formula; space group; system; functional; remark; result
(001)-oriented cubic Ba1 Ir2 surface; P4₃32; 10.0 Å thick; PBEsol; -; E_surf 1.46 J m-2
monoclinic Cd1 Hg1 Mg1 Te3; Cm; -; r2SCAN; -; average electron effective mass 0.10 m_0
cubic In1 Ir2 Mg1; Fm-3m; -; HSE06; -; "DOS within ~0.2 eV of E_F 0.220 states/eV per atom; avg. Fermi velocity v_F 11.57 10⁵ m/s"
orthorhombic Hf6 Pt3 Re1 W2; Cmmm; -; SCAN; doubtful: it includes the strain energy of another functional's geometry; Hf₂RePt–Hf₂WPt mixing energy (P4/mmm endmembers as reference) 0.417 meV per atom